Compound  Case  Method  Remark  Arrhenius activation energy of desorption of the gaseous product (250 °C) [eV]  Log10 of the rate constant of desorption of the gaseous product in s⁻¹ (250 °C)
a-SiO2 (4.1 OH/nm²)  reaction O-H* + Hf(OiPr)4 → O-Hf(OiPr)3* + iPrOH (Hf(OiPr)4 = tetraisopropoxohafnium) at a full inhibitor layer of (dimethylamino)trimethylsilane (bound by SiMe3(NMe2) + H* → SiC3H9* + C2H7N; 2.8 per nm²), less one molecule per cell,, 1.45 nm² slab cell, gas phase at 10 Pa  transition-state theory on rev-vdW-DF2//r²SCAN+rVV10  not checked against measurements; one patch of a glass that a learned potential made; the slab has a lower form; with estimated vibrations  0.84  9.5